{"compound": "triclinic CH3F2NOS", "space_group": "P-1", "system": "-1% biaxial strain in the (100) plane", "method": "HSE06+D3", "longest N bond length in the first coordination shell [Å]": 1.455, "out-of-plane strain ε⊥ for the (100) orientation [%]": 1.015}
{"compound": "orthorhombic KTlCdSnSe4", "space_group": "I222", "method": "DFT-PBEsol", "V/N [Å³/atom]": 27.3}
{"compound": "C26H12F2N2O4", "space_group": "P21/c", "system": "at 0.5 GPa", "method": "HSE06+D3", "calculated energy gap [eV]": 2.44}
{"compound": "MgLaNi2Sn2", "space_group": "P-3m1", "method": "DFT-r2SCAN", "D_calc [g cm⁻³]": 6.968, "average nearest-neighbor distance [Å]": 2.724, "lattice parameter along the a axis [Å]": 4.365, "unit cell dimension c [Å]": 7.483, "mean Sn-site bond distance (CN = 4) [Å]": 2.611}
{"compound": "orthorhombic dinitrogen oxide", "space_group": "Pnma", "system": "at 8 GPa", "method": "rev-vdW-DF2", "remark": "doubtful", "hole conductivity effective mass (directional harmonic mean) [m_0]": 2.595}
{"compound": "orthorhombic LaYbSe2S", "space_group": "Cmc2_1", "system": "+2.25% uniaxial strain along [010]", "method": "DFT-HSE06", "lattice parameter along the a axis [Å]": 3.967, "cell length b [Å]": 13.18, "unit cell dimension c [Å]": 9.924, "D_calc [g cm⁻³]": 6.426, "average nearest-neighbor distance [Å]": 2.788, "minimum first-shell coordination distance d_min of Se [Å]": 2.729}
{"compound": "monoclinic diarsenic triselenide", "space_group": "C2/m", "system": "-2% uniaxial strain along [010]", "method": "PBE0", "calculated minimum direct energy gap [eV]": 1.687, "experiment": "unstrained As2Se3 (phase not stated): smallest direct gap 2.0 eV (single crystal, 300 K, optical absorption)"}
{"compound": "tetragonal PdNi2Zn", "space_group": "P4/mmm", "method": "AM05", "average DOS within approximately ±0.2 eV of the Fermi level [states/eV per atom]": 1.071, "mean Fermi velocity ⟨vF⟩ [10⁵ m/s]": 2.688, "spin polarisation in the vicinity of the Fermi level [%]": -44.35, "largest local spin magnetic moment μ_spin [Bohr magnetons]": 0.497}
{"compound": "perovskite caesium calcium hydride", "space_group": "Pm-3m", "method": "DFT-PBEsol", "electron band mass [m_0]": 0.44}
{"compound": "ScTe", "space_group": "P63/mmc", "system": "+0.75% biaxial strain in the (10-10) plane", "method": "SCAN+rVV10", "average DOS within approximately ±0.2 eV of the Fermi level [states/eV per atom]": 0.576, "strain energy per atom [meV per atom]": 0.513, "mean in-plane stress (negative in compression) [GPa]": 0.744}
{"compound": "geikielite (magnesium titanium trioxide)", "method": "PBEsol+DMFT", "calculated energy gap [eV]": 4.90, "experiment": "band gap 3.7 eV (geikielite)"}
{"compound": "trigonal In3TiSn2N2", "space_group": "P3m1", "method": "rev-vdW-DF2", "remark": "doubtful: it includes the strain energy of another functional's geometry", "E_form [eV per atom]": -0.17}